formula	space group	method	result
SrYRh4	F-43m	r2SCAN meta-GGA	Rh–Rh nearest-neighbor distance 2.68 angstrom; nearest-neighbour Y–Rh distance 3.14 angstrom; nearest-neighbour Sr–Rh distance 3.15 angstrom
Li9Al4Sn5	P-3m1	r2SCAN meta-GGA	mean Li Bader volume 4.1 Å^3; mean Al Bader volume 20.6 Å^3; mean Sn Bader volume 45.7 Å^3